{"compound": "MgCd3O4", "space_group": "Pm-3m", "method": "PBEsol", "remark": "doubtful: the cell and its end members may not have kept one structure", "ΔH_mix relative to MgO (Fm-3m) and CdO (Fm-3m) [meV per atom]": 87.78}